First-principles data

According to PBEsol+DMFT, FeCl2F6 [R-3] (at 4.5 GPa) has a largest lasting moment of a d shell in the paramagnet of 2.931 μB and a largest instantaneous moment of a d shell of 3.139 μB. At the SevenNet-0 (machine-learned potential) level, Ti4FeCu3 [P4/mmm, No. 123] (remark: doubtful: it relaxed to a cell whose proportions differ from the given one's by over 8%) shows an elastic constant C44 of 30.24 GPa, a Poisson's ratio (Hill average) of 0.408, a longitudinal speed of sound in a polycrystal of 4.728 km/s, a transverse speed of sound in a polycrystal of 1.859 km/s and an elastic Debye temperature of 258.9 K. At the DD-RSH-CAM level, SeO3 (selenium trioxide) [P-421c, No. 114] shows a computed band gap of 6.7 eV. According to rVV10, C6F8O4 [P-1, No. 2] (at 3 GPa) (remark: doubtful) has a lattice constant b of 4.864 Å. At the revTPSS level, Y2Pt3PdAl2 [P3m1] shows a density of states within about 0.2 eV of the Fermi level of 0.518 states/eV per atom. According to PBEsol, Pt4AgPdPb2 [I4/mmm, No. 139] has a density of states within about 0.2 eV of the Fermi level of 0.478 states/eV per atom. According to vdW-DF2, CsNpAgS3 [Cmcm, No. 63] (+3.6% biaxial strain in the (001) plane) has a density of states within about 0.4 eV of the Fermi level of 0.587 states/eV per atom, a spin polarisation near the Fermi level of 99.99 % and a largest spin moment on one atom of 3.213 μB. At the GW (G0W0 from HSE06) level, Li2BaNb2O7 [I4/mmm, No. 139] shows a computed smallest direct gap of 3.704 eV. At the HSE06+BSE level, C16H11BrO [P1, No. 1] shows a binding energy of the lowest direct exciton of 1.842 eV and an energy of the lowest bright exciton of 2.288 eV. According to PBEsol, PtSeBr [C2/m, No. 12] has a mean electron mass of 0.45 m_e. According to HSE06, HfWSe4 [P2/m, No. 10] (+2.25% biaxial strain in the (001) plane) has a density of states within about 0.2 eV of the Fermi level of 0.482 states/eV per atom. According to PBEsol, Cu2Ge2SSe3 [I4/mmm] (at 4 GPa) has a reflectance at 589 nm of 57.91 %, a refractive index at 589 nm of 3.172, an extinction coefficient at 589 nm of 3.569, a refractive index at 193 nm of 1.275 and an extinction coefficient at 193 nm of 1.928. At the MACE-MPA-0 (machine-learned potential) level, KNa2AgO2 [I4/mmm] shows an energy of formation of -1.1 eV/atom. According to PBEsol+U+SOC, M-gadolinium niobate (+3% biaxial strain in the (001) plane) has a net moment of 1.2 μB/atom. According to PBEsol, Ba2AuAg3Sn4 [P-4m2, No. 115] has a density of states within about 0.2 eV of the Fermi level of 0.512 states/eV per atom. At the PBEsol level, CaMg2Au2 [I4/mmm] (on the lattice of BaMg2Au2) shows a mean distance to the nearest neighbour of 2.923 Å and a mean distance from the Ca site to its 16 nearest neighbours of 3.625 Å.